HfO2/SiO2/strained-Si0.75Ge0.25(001) stack (Si in-plane lattice parameter), Si atom (bonded to 1 Cl at 2.08 Å, 2 Ge at 2.34 Å and 1 Si at 2.46 Å; bonded to the added Cl; 0.8 Å into the Si0.75Ge0.25 from the Si0.75Ge0.25/SiO2 interface at the channel's lower face) at a Si dangling bond (backed by two Ge and one Si) with added Cl (charge 0; 0.1 Å into the Si0.75Ge0.25 from the Si0.75Ge0.25/SiO2 interface at the channel's lower face) in a stack | PBEsol ΔSCF on HSE06 geometries (remark: atoms' shifts narrowly missed their lab check; one small model of the interface; the alloy is an ordered stand-in; the frozen core made Si's shifts 12% too large in test molecules) | core-level Si 2p binding-energy shift (relative to the mean line inside the Si0.75Ge0.25 without the defect) 0.69 eV | initial-state part of the Si 2p shift (relative to the mean line inside the Si0.75Ge0.25 without the defect) 0.52 eV | final-state (screening) part of the Si 2p shift (relative to the mean line inside the Si0.75Ge0.25 without the defect) 0.17 eV
atomistic model 3 of SiO2 on the (001) surface of silicon, Si atom (bonded to 1 H at 1.49 Å and 3 Si at 2.32 to 2.33 Å; bonded to the added H; 2.0 Å into the Si from the interface) at a Si vacancy with added H (charge -1; 3.0 Å into the Si from the interface) in a stack | r2SCAN ΔSCF on HSE06 geometries (remark: atoms' shifts narrowly missed their lab check; one small model of the interface; atoms move off their sites; the frozen core made Si's shifts 12% too large in test molecules) | core-level Si 2p binding-energy shift (relative to the same atom without the defect) -0.35 eV
monoclinic hafnium(IV) oxide, Si dopant on a Hf site paired with an Y dopant on a Hf site (Si_{Hf}–Y_{Hf}), charge -1, atom: Si with 4 O at 1.64 to 1.71 Å, part of the defect | PBEsol ΔSCF on r2SCAN geometries (remark: such values missed their lab check; the frozen core may make Si's shifts 10 to 20% too large) | core-level Si 2p binding-energy shift (relative to Si on Hf's site at charge 0) -0.30 eV
hexagonal lanthanum sesquioxide in P-3m1, Si dopant on a La site paired with a native O interstitial (Si_{La}–O_{i}), charge -1, on the O site with 4 La at 2.37 to 2.45 Å, atom: Si with 4 O at 1.63 to 1.68 Å, part of the defect | HSE06 ΔSCF on r2SCAN geometries (remark: such values missed their lab check; the frozen core may make Si's shifts 10 to 20% too large) | core-level Si 2p binding-energy shift (relative to Si on La's site at charge +1) -0.57 eV
SiO2 on (001)-oriented Si0.5Ge0.5 strained to match the silicon lattice, Si atom (bonded to 2 Si at 2.33 to 2.34 Å and 1 Ge at 2.38 Å; 0.0 Å from the defect's centre; 0.7 Å into the Si0.5Ge0.5 from the interface) at a Si dangling bond (backed by two Si and one Ge, a model of the Pb1 centre) (charge -1; 0.7 Å into the Si0.5Ge0.5 from the interface) in a stack | r2SCAN ΔSCF on HSE06 geometries (remark: atoms' shifts narrowly missed their lab check; one small model of the interface; the alloy is an ordered stand-in; the frozen core made Si's shifts 12% too large in test molecules) | core-level Si 2p binding-energy shift (relative to the same atom without the defect) -1.53 eV
SiO2 on (110)-oriented Si0.75Ge0.25 strained to match the silicon lattice, Si atom (bonded to 1 P at 2.34 Å, 2 Si at 2.35 to 2.36 Å and 1 Ge at 2.45 Å; bonded to the added P; 0.8 Å into the Si0.75Ge0.25 from the interface) at a Si dangling bond (backed by two O and one Si) with P in place of the Si (charge 0; 1.5 Å into the amorphous SiO2 from the interface) in a stack | PBEsol ΔSCF on HSE06 geometries (remark: atoms' shifts narrowly missed their lab check; one small model of the interface; the frozen core made Si's shifts 12% too large in test molecules) | core-level Si 2p binding-energy shift (relative to the same atom without the defect) 0.07 eV | initial-state part of the Si 2p shift (relative to the same atom without the defect) 0.13 eV | final-state (screening) part of the Si 2p shift (relative to the same atom without the defect) -0.06 eV
SiO2 on (11-20) 4H-SiC, Si atom (bonded to 4 O at 1.61 to 1.62 Å; 3.6 Å from the defect's centre; 3.3 Å into the amorphous SiO2 from the other interface) at interstitial C (charge 0; 4.7 Å into the amorphous SiO2 from the interface) in a stack | PBEsol ΔSCF on HSE06 geometries (remark: atoms' shifts narrowly missed their lab check; one small model of the interface; the frozen core made Si's shifts 12% too large in test molecules; includes this model's interface dipole) | core-level Si 2p binding-energy shift (relative to the mean line inside the 4H-SiC without the defect) 2.36 eV | initial-state part of the Si 2p shift (relative to the mean line inside the 4H-SiC without the defect) 0.95 eV | final-state (screening) part of the Si 2p shift (relative to the mean line inside the 4H-SiC without the defect) 1.41 eV
4H-carborundum, Ga dopant on a Si site paired with a vacant C site (Ga_{Si}–Va_{C}), 4H polytype, charge +1, on the C site with 4 Si at 1.89 Å and the Si site with 4 C at 1.89 to 1.90 Å, atom: Si with 3 C at 1.86 Å, 2.0 Å from the defect | HSE06 ΔSCF on r2SCAN geometries (remark: such values missed their lab check; the frozen core may make Si's shifts 10 to 20% too large) | core-level Si 2p binding-energy shift (relative to the same site in the perfect crystal) 0.65 eV | core-level Si 2p binding-energy shift (relative to the mean over Si's sites in the perfect crystal) 0.67 eV
amorphous Hf0.5Zr0.5O2 on amorphous SiO2, Si atom (bonded to 4 O at 1.60 to 1.65 Å; 3.4 Å from the defect's centre; 2.3 Å into the amorphous SiO2 from the interface) at interstitial H (charge +1; 2.0 Å into the amorphous SiO2 from the interface) in a stack | PBEsol ΔSCF on HSE06 geometries (remark: atoms' shifts narrowly missed their lab check; one small model of the interface; the frozen core made Si's shifts 12% too large in test molecules; not converged with the cell's size) | core-level Si 2p binding-energy shift (relative to the mean line inside the amorphous SiO2 without the defect) 0.10 eV | initial-state part of the Si 2p shift (relative to the mean line inside the amorphous SiO2 without the defect) 0.34 eV
Si4O5N2 on Si(001), Si atom (bonded to 1 N at 1.87 Å and 3 Si at 2.42 to 2.45 Å; bonded to the added N; 1.8 Å into the Si from the interface) at a Si dangling bond (backed by three Si, a centre of the Pb family) with N in place of the Si (charge 0; 0.8 Å into the Si from the interface) in a stack | HSE06 ΔSCF (remark: atoms' shifts narrowly missed their lab check; one small model of the interface; the frozen core made Si's shifts 12% too large in test molecules) | core-level Si 2p binding-energy shift (relative to the same atom without the defect) 1.11 eV
sinoite (disilicon dinitride oxide), vacant N site (Va_{N}), charge +3, atom: Si with 2 O at 1.59 to 1.93 Å, 2 N at 1.68 to 1.70 Å and 1 Si at 2.45 Å, 2.7 Å from the defect | PBEsol ΔSCF on r2SCAN geometries (remark: such values missed their lab check; metastable, as the same atoms form a lower defect; a lower, rearranged state exists; the frozen core may make Si's shifts 10 to 20% too large) | core-level Si 2p binding-energy shift (relative to the perfect crystal) 2.48 eV
(001)Si/HfO2 structure, Si atom (bonded to 1 P at 2.33 Å and 3 Si at 2.37 to 2.42 Å; bonded to the added P; 1.6 Å into the Si from the interface) at a Si dangling bond (backed by two Si and one O) with P in place of the Si (charge 0; 0.4 Å into the Si from the interface) in a stack | r2SCAN ΔSCF on HSE06 geometries (remark: atoms' shifts narrowly missed their lab check; one small model of the interface; the frozen core made Si's shifts 12% too large in test molecules) | core-level Si 2p binding-energy shift (relative to the same atom without the defect) 0.27 eV